DFT-HSE06 gives InMnGaCl6 (space group P312, #149) (ferromagnetically ordered) a magnetic moment per atom of 0.6 μB per atom.